DFT results

## rhombohedral OSbYZn [R-3m]
MACE-MPA-0 (machine-learned potential) results
Hill-averaged shear modulus G_H: 23.33 GPa
Hill Young's modulus E_H: 62.38 GPa
single-crystal elastic constant C11: 88.37 GPa
single-crystal elastic constant C12: 48.22 GPa
single-crystal elastic constant C13: 51.20 GPa
single-crystal elastic constant C33: 96.14 GPa

## orthorhombic GeLu3Se2 [Immm]
PET-OMAD-S (machine-learned potential) results
Hill-averaged shear modulus G_H: 22.48 GPa
Hill Young's modulus E_H: 60.82 GPa
ν (Hill average): 0.353
longitudinal wave velocity of the polycrystalline aggregate: 3.262 km/s
v_t (polycrystal): 1.555 km/s
θ_D from the mean sound velocity: 184.5 K

## orthorhombic CuLaPd4 [Cmmm]
PET-OMat-S (machine-learned potential) results
Hill-averaged shear modulus G_H: 45.14 GPa
Hill Young's modulus E_H: 120.2 GPa
ν (Hill average): 0.332
longitudinal wave velocity of the polycrystalline aggregate: 4.328 km/s
v_t (polycrystal): 2.171 km/s
θ_D from the mean sound velocity: 275.9 K

## orthorhombic HfN4Ti2Zr [Pmm2]
PET-MAD-S 1.6 (machine-learned potential) results
Hill-averaged shear modulus G_H: 180.7 GPa
Hill Young's modulus E_H: 433.0 GPa
ν (Hill average): 0.198
longitudinal wave velocity of the polycrystalline aggregate: 7.650 km/s
v_t (polycrystal): 4.694 km/s
θ_D from the mean sound velocity: 700.8 K

## monoclinic Cl2INa [C2/c]
DFT-LDA results
Hill-averaged shear modulus G_H: 6.78 GPa
Hill Young's modulus E_H: 18.64 GPa
maximum phonon frequency at Γ (simulation cell): 274.7 1/cm
ν (Hill average): 0.375
longitudinal wave velocity of the polycrystalline aggregate: 3.118 km/s
v_t (polycrystal): 1.393 km/s

## monoclinic InSSiTe2 [C2]
rVV10 results
Hill-averaged shear modulus G_H: 14.11 GPa
Hill Young's modulus E_H: 36.35 GPa
maximum phonon frequency at Γ (simulation cell): 495.8 1/cm
mixing energy relative to InSiTe3 and InSiS3 in the P-31m structure: 9.925 meV/atom
ν (Hill average): 0.288

## triclinic Cs2Ge2S4SeTe [P1]
DFT (PBEsol) results
Hill-averaged shear modulus G_H: 5.30 GPa
Hill Young's modulus E_H: 13.55 GPa
maximum phonon frequency at Γ (simulation cell): 480.1 1/cm
mixing energy relative to CsGeTeS2 and CsGeSeS2 in the P1 structure: 6.268 meV/atom
ν (Hill average): 0.279
longitudinal wave velocity of the polycrystalline aggregate: 2.140 km/s

## orthorhombic AuC4CuRb2 [Pmmm]
DFT (PBEsol) results
Hill-averaged shear modulus G_H: 14.62 GPa
Hill Young's modulus E_H: 38.03 GPa
maximum phonon frequency at Γ (simulation cell): 2024 1/cm
mixing energy relative to RbCuC2 and RbAuC2 in the P42/mmc structure: -0.022 meV/atom
ν (Hill average): 0.301
longitudinal wave velocity of the polycrystalline aggregate: 3.610 km/s

## rhombohedral Br2CsIn [R-3m]
PET-OMAD-S (machine-learned potential) results
Hill-averaged shear modulus G_H: 6.09 GPa
Hill Young's modulus E_H: 16.26 GPa
single-crystal elastic constant C11: 25.08 GPa
single-crystal elastic constant C12: 12.36 GPa
single-crystal elastic constant C13: 13.69 GPa
single-crystal elastic constant C33: 18.94 GPa

## orthorhombic MoV [Imma]
MACE-MPA-0 (machine-learned potential) results
Hill-averaged shear modulus G_H: 81.62 GPa
Hill Young's modulus E_H: 222.0 GPa
ν (Hill average): 0.360
longitudinal wave velocity of the polycrystalline aggregate: 6.696 km/s
v_t (polycrystal): 3.133 km/s
θ_D from the mean sound velocity: 429.0 K

## KNaS [P4/nmm]
PET-OMat-S+D3(BJ) (machine-learned potential) results
Hill-averaged shear modulus G_H: 12.49 GPa
Hill Young's modulus E_H: 32.19 GPa
ν (Hill average): 0.288
longitudinal wave velocity of the polycrystalline aggregate: 4.678 km/s
v_t (polycrystal): 2.553 km/s
θ_D from the mean sound velocity: 281.9 K

## trigonal Al3As2InN2 [P3m1]
PET-OMAD-S (machine-learned potential) results
Hill-averaged shear modulus G_H: 34.17 GPa
Hill Young's modulus E_H: 91.62 GPa
single-crystal elastic constant C11: 127.5 GPa
single-crystal elastic constant C12: 79.59 GPa
single-crystal elastic constant C13: 66.21 GPa
single-crystal elastic constant C33: 191.5 GPa

## monoclinic Ge6S2Se3Te [P2/m]
DFT (PBEsol) results
Hill-averaged shear modulus G_H: 46.19 GPa
Hill Young's modulus E_H: 112.2 GPa
ν (Hill average): 0.214
longitudinal wave velocity of the polycrystalline aggregate: 4.757 km/s
v_t (polycrystal): 2.869 km/s
θ_D from the mean sound velocity: 340.6 K

## hexagonal AgLi5 [P-62m]
MACE-MPA-0 (machine-learned potential) results
Hill-averaged shear modulus G_H: 9.21 GPa
Hill Young's modulus E_H: 23.95 GPa
single-crystal elastic constant C11: 31.50 GPa
single-crystal elastic constant C12: 18.86 GPa
single-crystal elastic constant C13: 7.70 GPa
single-crystal elastic constant C33: 48.73 GPa

## LaCuSe2 [C2/m]
DFT (PBEsol) results
Hill-averaged shear modulus G_H: 20.32 GPa
Hill Young's modulus E_H: 54.39 GPa
ν (Hill average): 0.338
longitudinal wave velocity of the polycrystalline aggregate: 3.722 km/s
v_t (polycrystal): 1.841 km/s

## orthorhombic Mn3MoNb3Ta3W2 [Imm2]
MACE-MPA-0 (machine-learned potential) results
Hill-averaged shear modulus G_H: 93.48 GPa
Hill Young's modulus E_H: 250.8 GPa
maximum phonon frequency at Γ (simulation cell): 229.4 1/cm
mixing energy relative to TaNbMoMn and TaNbWMn in the F-43m structure: 1.734 meV/atom
ν (Hill average): 0.341
longitudinal wave velocity of the polycrystalline aggregate: 5.536 km/s